DFT results

Crystal & Symmetry & Theory & Result \\
\hline
Cs5SbS4F2 & Amm2 & r²SCAN+rVV10 & energy spacing of the two uppermost valence bands 0.03 eV \\
CaCu$_{3}$O$_{4}$ & Cmmm & DFT (r2SCAN) & modulus of rigidity 47.5 GPa; modulus of elasticity in tension 125 GPa; lateral contraction ratio ν 0.31; ρ 5.10 g cm⁻³; bulk modulus under hydrostatic loading 81.3 GPa; universal anisotropy index A^U 7.7 \\
SrPdBr$_{4}$ & I$\bar{4}$m2 & r²SCAN+rVV10 & m$_{e}$* 0.73 mₑ \\
MgGeTe2 & R-3m & r²SCAN+rVV10 & bulk modulus B 53 GPa \\
K2HgSnTe4 & I-42m, no. 121 & hybrid DFT (HSE06) & theoretical smallest direct gap 1.36 eV; theoretical fundamental gap including spin–orbit effects 0.93 eV; theoretical min. direct gap (incl. SOC) 1.30 eV \\
A-site-ordered perovskite LaMn$_{3}$Cr$_{4}$O$_{12}$ & - & r²SCAN+U shifted to the HSE06 gap & absorption threshold for vertical transitions at α = 10 μm⁻¹ 3.57 eV; optical absorption coefficient for vertical transitions at a wavelength of 589 nm 0.00 per μm; photovoltaic efficiency limit of a 0.5 μm film from direct optical transitions 2.2 % \\
Na2PH & Cmcm & DFT (r2SCAN) & main component V$_{zz}$ of the EFG tensor at H 1.70 ×10²¹ V/m²; quadrupole asymmetry parameter for hydrogen 0.00; modulus of the hydrogen nuclear quadrupole coupling e²Qq/h 0.117 MHz; highest H NQR frequency 0.088 MHz \\
Mg$_{4}$RhPtSn$_{2}$ & P$\bar{6}$m2 & DFT (r2SCAN) & unscreened plasma energy of the conduction electrons 4.65 eV; lowest bare plasma energy over all polarisations 1.33 eV; ħω of the lowest plasmon 13.77 eV; opaque-surface solar absorptance α$_{sol}$ 46 %; light transmittance τ$_{v}$ of a 10 nm layer 29 %; width of the photon-energy range with hyperbolic dispersion 0.65 eV \\
HfZrBiP & P$\bar{3}$m1 & DFT (r2SCAN) & reflectance dip wavelength 460 nm; reflectivity at the dip wavelength 44 % \\
Cs4RbBr5 & Immm & r²SCAN+rVV10 & V/N 45.7 Å3/atom \\
Zn2AuGaTe4 & I-42m & r²SCAN+rVV10 & stiffness matrix element C$_{11}$ 74.9 GPa; stiffness matrix element C$_{12}$ 45.1 GPa; stiffness matrix element C$_{13}$ 44.9 GPa; stiffness matrix element C$_{33}$ 72.6 GPa; stiffness matrix element C$_{44}$ 31.0 GPa; stiffness matrix element C$_{66}$ 32.2 GPa \\
LiCoPdF$_{6}$ & P4$_{2}$nm & r²SCAN+U & ab-plane hole mass 3.7 mₑ \\